DFT results

According to PBEsol on HSE06 geometries, silver at a substitutional site (AgC) in diamond (carbon) (charge 0, spin 3/2, about Td symmetry, nucleus: C with 4 C at 1.54 to 1.56 Å, 2.96 Å from the atom with the most spin, mean of 12 alike) has an A_iso(¹³C) of 3.03 MHz, an anisotropic ¹³C HFC A_aniso (A∥ = A_iso + 2A_aniso) of -0.38 MHz and a N↑ − N↓ in the atom's Voronoi cell of 0.015 electrons. At the PBEsol on HSE06 geometries level, the magnesium-phosphorus pair (MgSi–PSi) in 4H-silicon carbide (4H polytype, charge 0, spin 1/2, on the quasi-cubic site of Si and the quasi-cubic site of Si, about C1 symmetry, nucleus: C with 3 Si at 1.85 to 1.87 Å and 1 Mg at 2.19 Å, with the most spin) shows an A_iso(¹³C) of 26.0 MHz, an anisotropic ¹³C HFC A_aniso (A∥ = A_iso + 2A_aniso) of 34.7 MHz and a N↑ − N↓ in the atom's Voronoi cell of 0.373 electrons.